Calculated properties

GaInNAs (#156) by LDA+SOC → DOS near EF (about ±0.2 eV) 0.102 states/eV per atom
PdFe (Pm-3m) by GGA-PBE (remark: not the ground state) → DOS near EF (about ±0.2 eV) 1.415 states/eV per atom, Fermi velocity averaged over the Fermi surface 2.768 10⁵ m/s, spin polarisation of the electronic states near the Fermi level -84.64 %, second-order elastic constant C11 118.7 GPa, second-order elastic constant C12 176.3 GPa, second-order elastic constant C44 65.17 GPa
SbNbS₄ (#187) by GGA-PBEsol → DOS near EF (about ±0.2 eV) 0.633 states/eV per atom
CoCu (P3m1), -1% biaxial strain in the (0001) plane by AM05 → DOS near EF (about ±0.2 eV) 0.822 states/eV per atom, spin polarisation of the electronic states near the Fermi level -58.25 %, highest spin moment of any atom 1.638 Bohr magnetons
WMo3N2 (Imm2), +1.6% biaxial strain in the (100) plane by LDA → DOS near EF (about ±0.2 eV) 0.541 states/eV per atom
Ti3Sn (Pm-3m) by GGA-PBE → DOS near EF (about ±0.2 eV) 1.423 states/eV per atom, GH 33.40 GPa, E_VRH 91.08 GPa, second-order elastic constant C11 119.4 GPa, second-order elastic constant C12 107.0 GPa, second-order elastic constant C44 84.01 GPa
SnAs2Se2Te2 (R3m), on the lattice of SnSb2Se2Te2 by rev-vdW-DF2 (remark: doubtful) → DOS near EF (about ±0.2 eV) 0.066 states/eV per atom
GaInSb₂ (#59) by LAK → DOS near EF (about ±0.2 eV) 0.364 states/eV per atom
Cu₃Cd₃P₄ (#111), P = 6 GPa by r²SCAN (remark: doubtful) → DOS near EF (about ±0.2 eV) 0.479 states/eV per atom
Ti (Im-3m) by MS2 → DOS near EF (about ±0.2 eV) 2.286 states/eV per atom, Fermi velocity averaged over the Fermi surface 2.957 10⁵ m/s
CdPbTe₂ (#166), uniaxial [0001] strain of +2.4% by GGA-PBE → DOS near EF (about ±0.2 eV) 0.088 states/eV per atom
BiPdCuAg (#216) by GGA-PBEsol → DOS near EF (about ±0.2 eV) 0.271 states/eV per atom, Fermi velocity averaged over the Fermi surface 7.905 10⁵ m/s, second-order elastic constant C11 109.2 GPa, second-order elastic constant C12 117.2 GPa, second-order elastic constant C44 22.58 GPa